DFT results

formula  symmetry  system  functional  remark  calculated VBM–CBM gap [eV]  measured
RuFeIr<sub>4</sub>  Pmmm, orthorhombic  -  optB88-vdW  -  0.0  -
C4H5NO4S  P-1  +4.5% biaxial strain in the (001) plane, other dimensions held  r²SCAN+D3(BJ)  -  4.1  -
massicot (lead(II) oxide)  -  -  DFT-HSE06  -  3.0  band gap = 2.8 eV (massicot (β), approximate value)
Au<sub>2</sub>ScInS<sub>4</sub>  P222<sub>1</sub>, orthorhombic  -  DFT-PBEsol  doubtful: it relaxed to a cell whose proportions differ from the given one's by over 8%  1.1  -
NbW<sub>2</sub>MoS<sub>8</sub>  P3m1, trigonal  -2.4% strain applied along the [1-100] axis  HSE12  -  0.0  -
Mo<sub>3</sub>Mg  Pm-3n, cubic  -  DFT-HSE06  -  0.0  -
Sc<sub>2</sub>TiIn  P4/mmm, tetragonal  in the unit cell of Sc<sub>2</sub>ZrIn  WC  -  0.0  -
C<sub>18</sub>H<sub>16</sub>Cl<sub>2</sub>N<sub>4</sub>Pd  P-1, triclinic  1 GPa  EV93  -  2.6  -